First-principles data

reaction HF + SiH(SiH3)3 → SiF(SiH3)3 + H2 in aqueous solution, 1 M in pure H2O, no dissociation, no explicit solvent waters | PBE0-D3(BJ)/SMD//B3LYP-D4 (remark: checked against only a few measurements; the continuum hydrates HF too weakly) | Gibbs free energy of reaction at 25 °C -56.1 kJ mol⁻¹
reaction Ru(acac)2(CO)2(g) + 25 O3(g) → Ru(s) + 12 CO2(g) + 25 O2(g) + 7 H2O(g), acac: acetylacetonate | ωB97M(2) with measured sublimation enthalpies (remark: the same calculation in ωB97M-V missed its lab check) | reaction enthalpy at 298 K -100.12 eV